Calculated properties

* gaseous TiC8Cl3H17N2 in the saturated vapor over solid Ti2(iPr-amd)2Cl6, molecular crystal, space group P21/c, Z = 2 in the primitive cell: PBE0-D4//rev-vdW-DF2 (remark: the same calculation in rev-vdW-DF2 missed its lab check on differences between like compounds; melting and decomposition are ignored; this method overstates metal-organics' vapor pressures, on average over tenfold) gas-phase mole fraction at the 1 Torr saturation temperature 1
* gaseous Os2(C5Me5)2H4 in the saturated vapor over solid Os2(C5Me5)2H4, molecular crystal, space group P2/c, Z = 2 in the primitive cell: r²SCAN-D4//rev-vdW-DF2 (remark: the same calculation in rev-vdW-DF2 missed its lab check on differences between like compounds; melting and decomposition are ignored; this method overstates metal-organics' vapor pressures, on average over tenfold; a very soft mode may overstate the entropy and pressure) gas-phase mole fraction at the 1 Torr saturation temperature 1
* gaseous MnC8H28N2Si4 in the saturated vapor over solid Mn2(C4H14NSi2)4 (C4H14NSi2 has SMILES C[SiH](C)[N-][SiH](C)C), molecular solid, P-1, 1 f.u. per primitive cell: rev-vdW-DF2 (remark: this method missed its lab check on differences between like compounds; melting and decomposition are ignored; this method overstates metal-organics' vapor pressures, on average over tenfold; the crystal's bond lengths may be wrong, to judge by measurements; a very soft mode may overstate the entropy and pressure; this functional's sublimation energies depend on the pseudopotentials) gas-phase mole fraction at the 1 Torr saturation temperature 0.19
* gaseous CeC16H36O4 in the saturated vapor over solid Ce2(OtBu)8, molecular crystal, space group P21/c, Z = 2 in the primitive cell: PBE0-D4//rev-vdW-DF2 (remark: the same calculation in rev-vdW-DF2 missed its lab check on differences between like compounds; melting and decomposition are ignored; this method overstates metal-organics' vapor pressures, on average over tenfold; a very soft mode may overstate the entropy and pressure) gas-phase mole fraction at the 1 Torr saturation temperature 1